Calculated properties

Within PBEsol, AlGaP2 (P-4m2) (-2% biaxial strain in the (001) plane) is found to have a hole mass (harmonic mean over directions) of 0.286 m_e, an energy relative to the unstrained cell of 7.211 meV/atom and a mean in-plane stress, positive in tension of -2.847 GPa.

Within PBEsol, Nb₂Ti₃N₅ (No. 71) is found to have a formation energy of -1.67 eV/atom.

HZO (HfZrO₄) (No. 59) (-1% biaxial strain in the (001) plane) was studied in PBEsol, where its volume equals 10.8 Å³/atom.

In2Ga4Sb3As3 (P3m1) was studied in PBE, where its volume equals 28.9 Å³/atom.

rutile HfO2 (P42/mnm) was studied in r2SCAN, where its bulk modulus equals 235 GPa. Experiment gives HfO2 (PbCl2 type, Pnma) a bulk modulus of 340 GPa.

Within LDA, PbZnSe2 (P3m1) (remark: doubtful) is found to have a mean electron effective mass of 0.41 m_e.

LiNbS3 (R3c) (+1.5% biaxial strain in the (0001) plane) was studied in HSE06, where its calculated band gap equals 1.47 eV.

Pb₂SbNbO₆ (No. 38) was studied in PBEsol, where its formation energy equals -1.71 eV/atom.

SrCaNb₂O₆ (No. 123) was studied in SevenNet-0 (machine-learned potential), where its lowest optical phonon at the zone centre (negative if imaginary) equals -79.00 cm⁻¹.

cubic CsPbF3 (Pm-3m) (-1.5% biaxial strain in the (001) plane) was studied in LDA, where its energy relative to the unstrained cell equals 4.240 meV/atom and its mean in-plane stress, positive in tension equals -2.212 GPa.

Within PBE+rVV10L, Ge₂N₂O (No. 36) is found to have a formation energy of -0.60 eV/atom.

SbBN₂ (No. 187) was studied in rVV10 (remark: without LO-TO splitting), where its highest zone-center phonon frequency equals 690 cm-1.